monoclinic AuPO4 [C2/c], Pt dopant on an Au site, 1 in 6 | HISS | calculated widest gap near the Fermi level 2.930 eV | calculated gap between filled and empty levels 2.930 eV | net spin moment of the cell 1 μB | largest spin moment on one atom 0.603 μB
tetragonal AlNiScN [P4/nmm], (100) surface plane, 5.0 Å film | HSE06 hybrid DFT | calculated band gap 0.00 eV
orthorhombic Cu3Pt6WMo2 [Cmmm] | optPBE-vdW | volume 14.9 Å³ per atom
Ag2LaCa2Ge2, thin (11-20)-oriented layer, about 11 Å thick (on the ordered crystal's own axes) | HSE06 hybrid DFT | density of states within about 0.2 eV of the Fermi level 0.380 states/eV per atom
orthorhombic Pt2TiZrSi2 [Pmc21], Ni dopant on a Pt site (next to 2 Pt, 4 Si, 4 Ti and 2 Zr), 1 in 8 | r2SCAN meta-GGA | lattice constant a 3.841 Å | lattice constant b 7.410 Å | lattice constant c 6.486 Å | mean distance from the doped site to its 12 nearest neighbours 2.740 Å | change in volume per atom -1.276 %
tetragonal Ni3RuY2P4 [P-4m2], Sb dopant on a P site (site 2 of 3), 1 in 16 | r2SCAN meta-GGA | density of states within about 0.4 eV of the Fermi level 0.432 states/eV per atom
rock-salt ZnO, Cd dopant on a Zn site, 1 in 16 | DD-RSH-CAM | calculated widest gap near the Fermi level 3.645 eV | calculated gap between filled and empty levels 3.645 eV; vs lab value: undoped ZnO (adamantine, P63mc): band gap 3.3 eV (300 K)
CdS [Pmmn] | r2SCAN meta-GGA | calculated band gap 1.62 eV; vs lab value: CdS (greenockite, P63mc): band gap 2.4 eV